pristine NiAl (110) facet, Cl atom (bonded to W, and to Al of the surface; Cl-W 2.47 Å, Cl-surface Al 2.34 Å; one of 2 alike) of intact adsorbed WCl6, coverage 1.08 per nm² / r2SCAN+rVV10 (remark: partly dissociated, with a bond stretched by over 18%; may be in another magnetic state; at best metastable, as a reacted form is lower) / z coordinate relative to the highest non-hydrogen atom of the slab without adsorbate: 2.4 Å
F–Si(100)(2×1) with one Si–F bond per dimer atom, Cl atom (bonded to Ta; Cl-Ta 2.37 Å; one of 4 alike) of intact adsorbed TaCl5, coverage 0.85 per nm² / r2SCAN+rVV10 / z coordinate relative to the highest non-hydrogen atom of the slab without adsorbate: 0.1 Å